Y4MgAg3 (Im-3m)
functional: r2SCAN+rVV10, from the Fermi surface
average plasma frequency: 3.14 eV

Al7MgO (P4/nmm)
functional: r2SCAN, from the Fermi surface
average plasma frequency: 8.61 eV

BiNd2O2 (I4/mmm)
functional: r2SCAN+rVV10, from the Fermi surface
average plasma frequency: 4.41 eV

IrLi2F (P63/mmc)
functional: r2SCAN+rVV10, from the Fermi surface
average plasma frequency: 5.74 eV

BaSi2 (P6/mmm)
functional: r2SCAN, from the Fermi surface
average plasma frequency: 5.32 eV

Al2NiDy (Cmcm)
functional: r2SCAN+rVV10, from the Fermi surface
average plasma frequency: 3.95 eV

Ti5Sc12N18 (P-1)
functional: r2SCAN, from the Fermi surface
average plasma frequency: 2.89 eV

LaSb2Te5 (P4/nmm)
functional: r2SCAN, from the Fermi surface
average plasma frequency: 6.75 eV

PtY (Cmcm)
functional: r2SCAN, from the Fermi surface
average plasma frequency: 5.00 eV

Au9PtY4Ca (I4mm)
functional: r2SCAN, from the Fermi surface
average plasma frequency: 4.26 eV

SnIn3O6 (Ia-3)
functional: r2SCAN, from the Fermi surface
average plasma frequency: 3.10 eV

GaTi2N (P63/mmc)
functional: PBEsol, from the Fermi surface
average plasma frequency: 3.64 eV

ScB4 (P4/mbm)
functional: r2SCAN, from the Fermi surface
average plasma frequency: 3.27 eV

AlRe2W (Fm-3m)
functional: r2SCAN, from the Fermi surface
average plasma frequency: 5.48 eV

Nd2SbTe5 (Amm2)
functional: r2SCAN, from the Fermi surface
average plasma frequency: 4.37 eV

Th2Te3 (Pnma)
functional: r2SCAN+rVV10, from the Fermi surface
average plasma frequency: 1.15 eV

Hf4S7Cl (P3m1)
functional: r2SCAN+rVV10, from the Fermi surface
average plasma frequency: 2.19 eV

ordered Hf0.75Ti0.25 (P-6m2)
functional: r2SCAN, from the Fermi surface
average plasma frequency: 2.79 eV

CaHf3N4 (Pm-3m)
functional: r2SCAN, from the Fermi surface
average plasma frequency: 6.56 eV

CsPd2P2 (I4/mmm)
functional: r2SCAN, from the Fermi surface
average plasma frequency: 4.76 eV

Hf2Ge3 (Pmmn)
functional: r2SCAN+rVV10, from the Fermi surface
average plasma frequency: 4.08 eV

SnCu3 (Pm-3m)
functional: r2SCAN+rVV10, from the Fermi surface
average plasma frequency: 8.42 eV

MoIn2S2 (P63/mmc)
functional: r2SCAN, from the Fermi surface
average plasma frequency: 6.37 eV

PdTa2Se6 (C2/m)
functional: r2SCAN+rVV10, from the Fermi surface
average plasma frequency: 1.58 eV

Lu2PSe (I41/amd)
functional: r2SCAN+rVV10, from the Fermi surface
average plasma frequency: 4.83 eV

Nb3BaO6 (P-62m)
functional: r2SCAN, from the Fermi surface
average plasma frequency: 1.94 eV

CoThGe (Pnma)
functional: r2SCAN, from the Fermi surface
average plasma frequency: 1.30 eV

CdHgAu (P3m1)
functional: r2SCAN+rVV10, from the Fermi surface
average plasma frequency: 7.92 eV

Pa2Ni2In (P4/mbm)
functional: r2SCAN, from the Fermi surface
average plasma frequency: 2.70 eV

W2Ta (Fmmm)
functional: r2SCAN, from the Fermi surface
average plasma frequency: 6.92 eV

Ni4LaCsP4 (P4/nmm)
functional: r2SCAN, from the Fermi surface
average plasma frequency: 4.03 eV

NbTa2B2 (Cmmm)
functional: r2SCAN, from the Fermi surface
average plasma frequency: 4.61 eV